Compound & Symmetry & System & Functional & Result \\
\hline
Se₇Sn₃ & P1̄ & - & r²SCAN+rVV10 & net magnetization 0.00 μB per atom \\
Fe12Pd4N3 & Im-3m & - & r2SCAN & maximum local magnetic moment 2.81 μ_B; magnetization 1.84 T; abs((N_↑ − N_↓)/(N_↑ + N_↓)) at EF 95 %; energy of the lowest non-ferromagnetic order relative to the ferromagnetic state 105 meV per magnetic atom \\
AlCu₃P₂ & R3m & - & r²SCAN+rVV10 & net magnetization 0.00 μB per atom \\
Li5NbP3 & Imm2 & - & r2SCAN & density 2.37 g/cm3; formation energy ΔEcp relative to the most competing phases 79 meV atom⁻¹; E_coh per atom 3.49 eV atom⁻¹; density of states at the Fermi level 0.08 per eV per atom \\
Al₃CdSb₅ & Pna2₁ & - & r²SCAN+rVV10 & density 4.74 g/cm3; formation energy ΔEcp relative to the most competing phases 32 meV atom⁻¹; E_coh per atom 3.09 eV atom⁻¹ \\
BeF₆Mn & C2 & - & r2SCAN & average volume per atom 12.3 Å³/atom \\
AuGa₃O₆ & P2/m & - & r2SCAN & ΔHf -1.49 eV atom⁻¹ \\
MgTe₄Y₂ & Imma & spin-paired calculation & r²SCAN+rVV10 & ΔHf -1.45 eV atom⁻¹ \\